Simulation summary

| formula | space group | system | method | remark | CQ(¹¹⁵In) [MHz] |
|---|---|---|---|---|---|
| bixbyite indium oxide | Ia-3, no. 206 | complex formed by a zirconium substitutional on indium and an oxygen interstitial (Zr(In)–O(i)), charge 0, spin 1/2, on the In site with 6 O at a mean 2.19 Å, about C1 symmetry, nucleus: In with 6 O at 2.12 to 2.27 Å, 2.59 Å from the atom with the most spin | PBEsol on HSE06 geometries | this charge is never the stable one; the sign means little, as η is near 1 | 148 |